PdAu<sub>4</sub>Cu<sub>3</sub>Sn<sub>4</sub> (space group C2/m) (-2.4% uniaxial strain parallel to [001]) was studied in r²SCAN, where its electronic DOS in a window of about ±0.4 eV centered on the Fermi energy equals 0.317 states/eV per atom and its σ<sub>uniaxial</sub> (tensile > 0) equals -2.747 GPa.
Within LDA, antifluorite Mg2Ge (space group Fm-3m) (at 1.5 GPa) is found to have a cell volume per atom of 21 Å3/atom.
TiSi4C5 (space group I-4m2) was studied in PBE, where its lowest q = 0 optical phonon frequency ν<sub>opt</sub> (minus sign if imaginary) equals 153.4 cm-1.
Within PBEsol, LiLu<sub>4</sub>ScS<sub>8</sub> (space group F-43m) (cell parameters taken from LiLu<sub>4</sub>AlS<sub>8</sub>) is found to have a directionally averaged hole effective mass (harmonic mean) of 0.638 m_e.